DFT results

Within Boltzmann equation in PET-MAD, on a structure that the potential relaxed and DFT didn't, monoclinic SnHg2Ag3CsAs4Se12 (space group C2) (temperature: 300) is found to have a mean frequency-normalised phonon linewidth at 300 K from MLIP-based Boltzmann transport of 8.80 %.

monoclinic Ge5S18 (space group P2) was studied in optB86b-vdW, where its calculated density equals 2.68 g/cm^3 and its formation energy ΔEcp relative to the most competing phases equals 39 meV per atom.

Within r2SCAN+U, monoclinic V2AlBaLiSi3O12 (space group P21) is found to have a formation energy from the elements of -3.0 eV atom⁻¹.

Within AMSET without the carriers' screening of phonons (r2SCAN's bands fitted to HSE06's, with spin-orbit coupling), tetragonal SnGa4Sb2Se (space group I-42m) is found to have an inverse electron lifetime due to polar phonons in the impurity-free crystal at 600 K of 13.2 per ps.

hexagonal SnPo (space group P63/mmc) was studied in r2SCAN+rVV10, where its formation energy from the elements equals -0.1 eV atom⁻¹.

Within DFT-r2SCAN, trigonal NbZn2LaN4 (space group P3121) is found to have a net magnetization of 0.0 μB per atom.

Within Boltzmann equation in r2SCAN, orthorhombic CrLaO3 (temperature: 300) is found to have a mean relative spectral width of the phonon modes at 300 K from Boltzmann transport theory at the r²SCAN level of 2.00 % and a r2SCAN BTE coherent share of κ_lat at 300 K of 7.00 %.

Within HSE06 with spin-orbit coupling where it matters, over all directions, monoclinic Ge4Te3Se (space group P2/c) is found to have an average electron effective mass of 0.13 m₀.

Within DFT-r2SCAN, Ta4ReSi3 (space group I4/mcm) is found to have a net magnetization of 0.0 μB per atom.

Within HSE06 with spin-orbit coupling where it matters, tetragonal SnMg2O4 (space group P4122) (carriers: electrons) is found to have an average electron effective mass of 0.35 m₀.

rhombohedral Zn8Cu9Ca2 (space group R-3m) was studied in DFT-r2SCAN, where its modulus of rigidity equals 39 GPa and its modulus of elasticity in tension equals 103 GPa.

Within r2SCAN+rVV10, MgGeN2 (space group P-4m2) is found to have a V/N of 12 Å^3/atom.